DFT results

formula & space group & system & theory & electron affinity (EA) [eV] \\
\hline
CaAgBi & P63mc & (10-10) surface, 4.2 Å film & LDA & 3.86 \\
Sc2CF2 & R-3m & sheet, 2 layers & HSE06+D3 & 3.48 \\
CdK2GeO4(100) surface & I-4, No. 82 & 8.8 Å film & vdW-DF2 & 4.11 \\
mercury(II) iodide & - & Cd_Hg center in a sheet, 1 in 8 & r²SCAN & 4.35 \\
WCa2O5(001) surface & C2, No. 5 & 21.5 Å film & PBEsol & 2.03 \\
NaSnBr3 & Cmc21 & sheet, 2 layers & r2SCAN+rVV10 & 3.86 \\
La5As4Bi(11-20) surface & R-3m, No. 166 & 8.7 Å film & r²SCAN & 3.20 \\
GaBAs2(11-20) surface & P3m1, No. 156 & 14.6 Å film & PBEsol+D3(BJ) & 4.18 \\